| Crystal | Space group | System | Functional | Remark | Theoretical band gap [eV] | lab value |
|---|---|---|---|---|---|---|
| (11-20)-oriented InVSe2 surface | #187 | 8.2 Å film | hybrid DFT (HSE06) | - | 0.0 | - |
| (11-20)-oriented Pb3CdS2Se2 surface | #166 | 10.4 Å film | HISS+SOC | - | 0.8 | - |
| hR24-WB3 | R-3m | - | hybrid DFT (HSE06) | - | 0.0 | - |
| plutonium triiodide | #63 | - | HSE06+D3(BJ) | doubtful | 1.9 | - |
| (0001)-oriented MnAu3 surface | #194 | 4.7 Å film | hybrid DFT (HSE06) | not the ground state | 0.0 | - |
| SrZn | Pnma | - | DFT (r2SCAN) | - | 0.0 | - |
| MoSn4S10 | #12 | - | hybrid DFT (HSE06) | doubtful | 0.2 | - |
| Ba2AuSb | Fm-3m | - | hybrid DFT (HSE06) | - | 1.0 | - |
| Co5Al2Ga4 | Imm2 | - | OFR2 | - | 0.0 | - |
| HfTaC2 | P4/nmm | (110) surface, 4.5 Å film | hybrid DFT (HSE06) | - | 0.0 | - |
| AgAl3 | P4/nmm | (110) surface, 4.1 Å film | mBEEF | - | 0.0 | - |
| (10-10)-oriented cadmium(II) oxide surface | #176 | 12.3 Å film | hybrid DFT (HSE06) | - | 1.7 | bulk CdO (Fm-3m): optical gap 2.5 eV |
| (1 0 0)-oriented RbAgI2 surface | #119 | 9.0 Å film | hybrid DFT (HSE06) | - | 3.5 | - |
| (1 1 0)-oriented TaPd2Cu surface | #123 | 6.0 Å film | DFT (PBEsol) | - | 0.0 | - |
| (1 0 0)-oriented IrRh2Zn surface | #119 | 7.6 Å film | hybrid DFT (HSE06) | - | 0.0 | - |
| W3Mo2Ni | Amm2 | (010) surface, 6.4 Å film | HISS | - | 0.0 | - |